## SnGaMgY (Pmmm, No. 47)
DFT-r2SCAN results
first-neighbor distance r(Mg–Sn): 3.11 Å
first-neighbor distance r(Y–Ga): 3.11 Å